B3LYP-D4/C-PCM with no outer waters gives the [MoO2F2(H2O)2] species in an aqueous medium (distorted octahedral, singlet) a distance from the most positive H to its bonded O atom of 0.972 Å, a vibrational ZPE of 156.8 kJ mol⁻¹ and a number of atoms coordinated to Mo of 6.
harmonic transition-state theory on rev-vdW-DF2 predicts that the surface dissociation step Al(CH3)F2* + * → Al(CH3)F* + F* on Al/Co-terminated CoAl(110) (remark: this method missed its lab check on barriers) has a log₁₀ of the forward rate constant k_f (s⁻¹) at 200 °C of 7.0, a log₁₀ of the forward rate constant k_f (s⁻¹) at 300 °C of 8.1, a log₁₀ of the forward rate constant k_f (s⁻¹) at 400 °C of 8.9, a log10 k_b (s⁻¹ per site, unit coverages) at 300 °C of 11.8 and a log10 γ at 300 °C, γ = reaction probability per gas-surface collision of 0.0.
transition-state theory on r²SCAN+rVV10 gives the reaction Si-C + H2O → Si-OH + H-C of one molecule with one Si-C bond in Si28B24N54C8H10 model of amorphous SiBCN with 8 at.% hydrogen (at one 1.93 Å bond picked for a low transition state, with the attacked Si bonded to 3 N and 1 C, and the leaving C to 2 B and 2 Si at angles of 95°, 112° and 129° to the bond) (remark: not checked against measurements; the glass is a bond-switching model; other bonds change too; a higher saddle may lie on the way; no tunnelling or back reaction) a log10 of the pre-exponential factor in s⁻¹ at 25 °C, including the zero-point contribution of 12.3, a log10 of the pre-exponential factor in s⁻¹ at 400 °C, including the zero-point contribution of 12.4 and a log10 of the pre-exponential factor in s⁻¹ at 900 °C, including the zero-point contribution of 12.5.
ωB97M-V/SMD//B3LYP-D4 predicts that the Ge(GeH3)2F–H + HF reaction in water (Ge–H cleavage, germanium cluster model) (3 further explicit waters, etchant at 1 mol/L, an alternative to the lowest path found, direct path with no adduct) (remark: this method missed its lab check; ωB97M-V's barriers for Ge and SiGe are far above those from measured etch rates) has a ΔG‡(25 °C, largest rise from reactants or any earlier minimum) of 126.2 kJ mol⁻¹.
r2SCAN predicts that indium antimonide in F-43m, No. 216 (in tension along [110], other stresses relaxed) (remark: on a k-mesh that may miss the band edges) has a calculated bandgap under a tensile strain of 0% of 0.00 eV, a calculated bandgap under a tensile strain of 1% of 0.00 eV, a calculated bandgap under a tensile strain of 2.5% of 0.00 eV, a calculated bandgap under a tensile strain of 5% of 0.12 eV, a calculated bandgap under a tensile strain of 7.5% of 0.19 eV and a calculated bandgap under a tensile strain of 10% of 0.08 eV.
HSE06 on r²SCAN geometries predicts that an In atom (neighbours O at 2.14, 2.15, 2.16, 2.17, 2.23 and 2.35 Å; nearest metal In at 2.96 Å; 5.13 Å from the defect) at an O vacancy (charge +1; the missing O was bonded to 1 In, 1 Ga and 2 Zn; nearest metals Ga at 1.9 Å, Zn at 2.2 Å, Zn at 2.3 Å, In at 2.5 Å and Zn at 3.3 Å) in InGaZnO4 with an amorphous structure (remark: a learned potential made the glass; it may ionize in a larger cell; this form is never the stable one in HSE06) has a N_s↑ − N_s↓ in the atom's PAW sphere of 0.005 electrons, an α minus β p-electron population in the atom's PAW sphere of 0.002 electrons and a d-orbital spin population in the atom's PAW sphere of 0.001 electrons.
r²SCAN+rVV10 predicts that a free-standing (11-20) film of 16 cation layers cut from wurtzite (P63mc) GaN (bare) (remark: not checked against measurements; the k-mesh can miss a band edge) has an E_vac − E_VBM averaged over both surfaces of 6.10 eV, a depth of the conduction band minimum below the vacuum level, averaged over both faces of 3.89 eV and a calculated bandgap (counting any surface states) of 2.21 eV.
LAK + Boltzmann transport with a constant relaxation time predicts that Y2Ni12P7 in P-6 (r2SCAN structure) (remark: the same calculation in r2SCAN missed its lab check on Hall coefficients for a constant mean free path; so anisotropic that a polycrystal's value can lie far from the mean) has an ordinary R_H at 295 K (H ∥ a, low-field limit, negative if electron-like) of 2.77 ×10⁻¹⁰ m³/C, an ordinary weak-field Hall coefficient at 295 K with the field along the c axis (negative for electron-like carriers) of 3.44 ×10⁻¹⁰ m³/C and an ordinary ⟨R_H⟩ (295 K, B → 0, orientation average) of 3.00 ×10⁻¹⁰ m³/C.